First-principles data

r2SCAN meta-GGA predicts that sulfur at the Σ7 (21-30)[0001] symmetric tilt grain boundary in hcp ruthenium (A = 0.61 nm² per solute) (remark: not checked against measurements; the host has moments that may be an artifact) has a free-surface segregation energy from a substitutional site in bulk Ru (negative if bound) (solute left where the cleavage finds it) of -4.82 eV.